We ran r2SCAN+rVV10 on the band of the Mo-O stretch of O bonded to Mo (one mode per cell) at the reacting site after the step O-MoOCl3* + H2O → O-MoOCl2(OH)* + HCl (earlier: MoOCl4 binds at O-H and loses Cl as HCl) on (101)-oriented alpha-cristobalite SiO2 with 4.9 Q3 Si-OH surface sites per nm² (1.6 nm² cell) (remark: not checked against measurements; the product may have lower forms) and found that its infrared intensity (per cell, field normal to the surface) is 17 km/mol. When the band of the bend of SiH bonded to two Ge and Si (one mode per cell) at the reacting site after the step SiH2* → SiH* + H* (bridging neighbouring atoms of two dimers in one row (Ge and Ge)) on otherwise clean Si(001)-2×1, with its top layer of Ge (2.4 nm² cell) is calculated with PBEsol (remark: not checked against measurements; the product may have lower forms), the infrared intensity (per cell, field normal to the surface) is 0.0 km/mol.